DFT results

Formula; Symmetry; Functional; Calculated band gap Eg [eV]
trigonal Mg2LaAs2; P-3m1, No. 164; LDA (VWN); 0.00
monoclinic Sn3Zn4SeTe6; C2/m, No. 12; HSE06; 0.00